Within revPBE, B2 LaMg (Pm-3m) is found to have a density of states within about 0.2 eV of the Fermi energy of 1.088 states/eV per atom and a Fermi velocity averaged over the Fermi surface of 3.417 10⁵ m/s.
Within r²SCAN, cubic HgS (mercuric sulfide) (F-43m, cubic) (on the lattice of HgSe) is found to have an isotropic aggregate VP of 2.834 km/s, an aggregate shear-wave velocity VS of 1.616 km/s and a Debye characteristic temperature from elastic data of 172.7 K. In the lab, unstrained HgS (cinnabar, P3121) shows a longitudinal speed of sound of 2.4 km/s and a transverse speed of sound of 1.27 km/s. In the lab, unstrained HgS (phase not stated) shows a Debye temperature of 152 K (calorimetric, extrapolated to 0 K).
orthorhombic Ru2Cl3Br3 (Amm2, orthorhombic) (+3% uniaxial strain along [100]) was studied in vdW-DF-C09, where its density of states within about 0.2 eV of the Fermi energy equals 0.755 states/eV per atom, its strain energy Es equals 6.730 meV per atom and its axial stress under uniaxial loading (tensile positive) equals 2.783 GPa.
Within PW91, rhombohedral Pb2ZrTiO6 (lead zirconate titanate 50/50) (R3m, rhombohedral) is found to have a formation energy of -2.48 eV/atom.